Computed values

formula, case, method, remark, result
first transition state in the aqueous cleavage of the Si-Si bond of SiH(SiH3)2-SiH3 (a cluster model of silicon) by HF2⁻ with NH4⁺, "3 further explicit waters, etchant at 1 mol/L, its parts already together, associative path; at this point: Si-F forms", B3LYP-D4/C-PCM, -, Si-Si bond distance (bond to the leaving group) 2.414 Å; modulus of the imaginary frequency ω_i 92 cm-1; Si-F distance (forming bond) 2.132 Å; angle between the incoming and leaving groups at the reaction center 177 degrees
the second transition state in the aqueous cleavage of the Si-Si bond of Si(SiH3)F2-SiH3 (a cluster model of silicon) by HF with H3O⁺, "3 further explicit waters, etchant at 1 mol/L, its parts already together, associative path; at this point: Si-Si breaks and H transfer", B3LYP-D4/C-PCM, -, Si-Si bond distance (bond to the leaving group) 2.994 Å; modulus of the imaginary frequency ω_i 114 cm-1
water-solvated Si(NH2)3-SiH3, "pre-attack state, target bond denoted by the dash", B3LYP-D4/C-PCM, -, Si-Si bond distance (bond to the leaving group) 2.356 Å
the third intermediate in the aqueous cleavage of the Si-Si bond of Si(OH)3-SiH3 (a cluster model of silicon) by water, "2 further explicit waters, in pure water, associative path; at this point: with the bond broken and a new group on the center", B3LYP-D4/C-PCM, a structure keeps a stray imaginary mode, Si-Si bond distance (bond to the leaving group) 4.155 Å
the first intermediate in the aqueous cleavage of the Si-Si bond of SiH(OSiH3)(SiH3)-SiH3 (a cluster model of silicon's native oxide) by OH⁻, "3 further explicit waters, etchant at 1 mol/L, associative path; at this point: adduct", B3LYP-D4/C-PCM, -, Si-Si bond distance (bond to the leaving group) 2.358 Å
gaseous Si(SiH3)3⁺, "singlet, cation of: tris(silyl)silicon", ωB97X-D3(BJ), -, Si-Si distance (center to ligand) 2.343 Å; smallest Si-Si-Si angle (at the central atom) 119 degrees; largest Si-Si-Si angle (at the central atom) 120 degrees
first transition state in the aqueous cleavage of the Si-Si bond of Si(SiH3)F2-SiH3 (a cluster model of silicon) by HF with HCl, "3 further explicit waters, etchant at 1 mol/L, its parts already together, associative path; at this point: Si-F forms and H transfer", B3LYP-D4/C-PCM, -, Si-Si bond distance (bond to the leaving group) 2.343 Å; modulus of the imaginary frequency ω_i 156 cm-1; Si-F distance (forming bond) 2.323 Å; angle between the incoming and leaving groups at the reaction center 77 degrees
first transition state in the aqueous cleavage of the Si-Si bond of Si(BH3⁻)(SiH3)(OH)-SiH3 (a cluster model of silicon with boron) by HF, "3 further explicit waters, etchant at 1 mol/L, direct path with no adduct; at this point: Si-F forms, Si-Si breaks and 2 H transfers", B3LYP-D4/C-PCM, -, Si-Si bond distance (bond to the leaving group) 3.175 Å; modulus of the imaginary frequency ω_i 60 cm-1; Si-F distance (forming bond) 1.722 Å; angle between the incoming and leaving groups at the reaction center 170 degrees